Computed values

formula  space group  theory  remark  result
Ruddlesden–Popper Sr$_3$V$_2$O$_7$  I4/mmm  r2SCAN+U  -  average Bader charge of Sr 1.60 e; average Bader charge of V 2.20 e; average Bader charge of O -1.32 e
SrPd3O4  Pm-3n  r2SCAN  -  interband ε$_2$ at 3 eV 8.0; interband ε$_2$ at 5 eV 5.3
Lu4CoB13  P4/mnc  r2SCAN  -  g(E$_F$) 0.23 per eV per atom
Zr$_4$ZnAl  I422  r2SCAN  metallic, and in good metals electrons carry most of the heat  ratio of bulk modulus to shear modulus 1.97; longitudinal wave velocity 5.31 km s⁻¹; sound velocity v$_T$ (shear mode) 2.92 km s⁻¹; mean sound speed 3.25 km s⁻¹; θ$_{Debye}$ 354 K; minimum lattice contribution to the thermal conductivity 0.83 W/m·K
ZrTi$_5$Mn$_4$  P4/mmm  r2SCAN  -  avg. Im ε$_{inter}$ for λ from 800 to 2500 nm 41
RaTi(BO3)2  R-3m  r2SCAN  -  EFG V$_{zz}$ (Ra) 16.7 ×10²¹ V/m²; quadrupole asymmetry parameter for radium 0.00; EFG V$_{zz}$ (Ti) 1.16 ×10²¹ V/m²; quadrupole asymmetry parameter for titanium 0.00; size of the Ti NMR quadrupolar coupling C$_Q$ 6.91 MHz; highest-frequency Ti NQR line 1.48 MHz
InSbF4  P21/c  r2SCAN+rVV10 shifted to the HSE06 gap  -  refractive index n for 589 nm light polarised at 23° to the c axis 1.89; refractive index for 589 nm light polarised at an angle of 16° to the a-axis 1.99; RI at 589 nm (along b) 2.03
SrHfO3  R-3  r2SCAN  -  electron DOS effective mass 0.46 m0; conduction band effective density of states N$_c$ at 300 K 7.9e+18 per cm³; spacing of the two lowest CBs 1.06 eV; effective mass of holes 3.2 m0; valence-band density-of-states effective mass 9.6 m0; effective DOS N$_v$ (T = 300 K) 7.4e+20 per cm³
LaRu$_2$P$_2$  I4/mmm  r2SCAN  -  real part of the dielectric function at 633 nm 7.0; imaginary relative permittivity (2nk) at 633 nm 14
K$_2$F$_3$  Imma  HSE06  -  theoretical smallest valence-to-conduction band separation at the same k-point 2.97 eV
RePCl$_9$  P$\bar{1}$  r2SCAN+rVV10  -  ratio of bulk modulus to shear modulus 1.85; longitudinal wave velocity 2.78 km s⁻¹; sound velocity v$_T$ (shear mode) 1.56 km s⁻¹; mean sound speed 1.74 km s⁻¹; θ$_{Debye}$ 177 K; minimum lattice contribution to the thermal conductivity 0.39 W/m·K
Mg$_2$Cu$_5$Ga$_4$  Fmmm  r2SCAN  -  size of the Ga NMR quadrupolar coupling C$_Q$ 34.9 MHz; highest-frequency Ga NQR line 17.7 MHz